Computed values

Within HSE06+D3(BJ), C₇H₅I₂NO₂ (P-1, triclinic) is found to have a ΔHf of -0.1 eV/atom. Within SCAN+rVV10, NbSc₂As₃ (I4/mmm, tetragonal) (remark: doubtful: the cell isn't fully relaxed) is found to have a ΔHf of -1.1 eV/atom.